DFT results

Compound  Symmetry  System  Theory  d_min(Sn–Si), q = +1 [Å]  off-centre displacement of the Sn atom at charge +1 [Å]  d_min(Sn–Si), q = 0 [Å]  off-centre displacement of the Sn atom at charge 0 [Å]
3C-SiC  F-43m  Sn on C's site  r2SCAN  2.30  0.04  2.28  0.01